DFT results

| Crystal | Case | Method | Remark | Result |
|---|---|---|---|---|
| Si3N4 on (001)-oriented Si | N atom (bonded to 3 Si at 1.71 to 1.84 Å; 2.4 Å from the defect's centre; 3.0 Å into the amorphous Si3N4 from the interface) at interstitial H (charge -1; 1.1 Å into the amorphous Si3N4 from the interface) in a stack | r2SCAN ΔSCF on HSE06 geometries | atoms' shifts narrowly missed their lab check; one small model of the interface | N 1s core-level shift relative to the same atom in the defect-free structure -1.22 eV |
| product complex (PC) for the ligand exchange WCl6(g) + AlI3(g) → WCl5I(g) + AlClI2(g) | S = 0 | r2SCAN-D4//ωB97X-D3(BJ) | not checked against measurements | H(298 K) − ΣH(free reactants, 298 K) -51.9 kJ/mol |
| one V atom on suspended single-layer h-BN with a 21.8° tilt GB made of 5-7 rings, B-B bonded | adsorption site on approach from below | r2SCAN+rVV10 | - | Bader charge of V 0.43 e; Hirshfeld spin population of V, N↑ − N↓ 4.08 Bohr magnetons; total spin moment of the cell 5 Bohr magnetons; r_min(V–N) 2.29 Å; r_min(V–B) 2.35 Å |
| aqueous oxidation of the Si-Ge bond of SiH-Ge at a corner of a ten-atom cage cut from silicon and capped with H, as on a (111) face, with Si elsewhere (a cluster model of SiGe) by HO2⁻ | microsolvated by 3 additional H2O, c(etchant) = 1 mol/L, oxidation in multiple steps | r2SCAN-D4/SMD//B3LYP-D4 | this method missed its lab check; the change with temperature is unreliable; ωB97M-V's barriers for Ge and SiGe are far above those from measured etch rates | common logarithm of the transition-state theory (TST) rate per bond per second in 1 molar etchant at 80 °C 6.2 |